Simulation summary

DFT (r2SCAN) run on Co2HfGa in Fm-3m finished: K0 = 164 GPa
DFT (r2SCAN) run on Ta8NbMo2 in C2/m finished: K0 = 210 GPa
DFT (r2SCAN) run on ZnCuY₂ in P4/mmm, tetragonal finished: K0 = 69 GPa
DFT (r2SCAN) run on Al₈Co₄Mg in I4/mmm, tetragonal finished: K0 = 133 GPa
r²SCAN+rVV10 run on CuPdBa₄ in P2/m, monoclinic finished: K0 = 13 GPa
r²SCAN+rVV10 run on C6H6CeNO8S in P-1 finished: K0 = 41 GPa
DFT (r2SCAN) run on Ga₂Y₃Ca in Pmc2₁, orthorhombic finished: K0 = 50 GPa
r²SCAN+rVV10 run on TiSe₂ (titanium diselenide) in R3̄m, rhombohedral finished: K0 = 34 GPa